PET-MAD-S 1.6 (machine-learned potential) run on ZrNb2CN2 (space group I4mm) finished: polycrystalline shear modulus in the Voigt-Reuss-Hill approximation = 137.5 GPa, isotropic Young's modulus in the Voigt–Reuss–Hill (VRH) scheme = 346.8 GPa, elastic constant C11 = 429.2 GPa, elastic constant C12 = 228.8 GPa, elastic constant C13 = 98.23 GPa, elastic constant C33 = 472.2 GPa
SCAN+rVV10 run on TiAs2O6Br2 (space group P-3, trigonal) (remark: doubtful: the cells may differ in a second way, such as a distortion that only some of them made, so their differences needn't come from the stated change) finished: calculated smallest direct gap = 2.325 eV
DFT (r2SCAN) run on Ta2TiNi (space group P4mm) finished: in-plane ρ_0 × λ (⊥ c) = 13.01 10⁻¹⁶ Ω m², ρ_0λ along c = 33.14 10⁻¹⁶ Ω m²
r2SCAN+SOC run on Zr3VIn2C2 (space group P3m1, trigonal) finished: calculated band gap = 0.00 eV
DFT (PBEsol) run on ordered Ba0.5Sr0.5SO4 (space group R-3, rhombohedral) finished: cell volume per atom = 14.4 Å^3/atom
vdW-DF3-opt2 run on Mg2TiGa (space group P4/mmm) finished: E_form = -0.14 eV per atom
DFT (r2SCAN) run on YMn2Sn2 (space group Fmmm, orthorhombic) finished: density of states within about 0.4 eV of the Fermi energy = 0.469 states/eV per atom, spin polarization around the Fermi energy = -48.20 %, maximum site-projected spin moment = 4.060 μB
WC run on RbAu3S2 (space group P-3m1, trigonal) (remark: doubtful) finished: electron effective mass m* = 0.39 m_0
DFT (PBEsol) run on GaBP2 (space group P-4m2, tetragonal), uniaxial strain ε = +0.5% along [001] finished: cell volume per atom = 15.5 Å^3/atom
DFT (PBEsol) run on Ta2WNb2C5 (space group P3m1, trigonal) finished: E_form = -0.23 eV per atom
optB88-vdW run on Ca4Pt2FeNiN2 (space group I4/mmm, tetragonal), (001) plane strained biaxially by +1.6% finished: magnetic moment = 0.15 μ_B/atom
hybrid DFT (HSE06) run on NaAg4I5 (space group I4/mmm, tetragonal) finished: calculated smallest direct gap = 3.170 eV
GW (G0W0@r2SCAN) run on LaTlSSe (space group R3m, rhombohedral) finished: calculated band gap = 2.68 eV
DFT (r2SCAN) run on MnGa2S3O (space group P1, triclinic) (remark: doubtful: two programs disagree under PBEsol) finished: maximum site-projected spin moment = 4.138 μB
HSE06+D3 run on CaAl2S4 (space group R-3m), +4.5% shear strain between [1-100] and [0001] finished: lowest optical-branch frequency at the BZ center (negative for an imaginary mode) = 51.08 1/cm
hybrid DFT (HSE06) run on ordered Mg0.75Cd0.25O (space group C2/m, monoclinic) finished: calculated band gap = 4.00 eV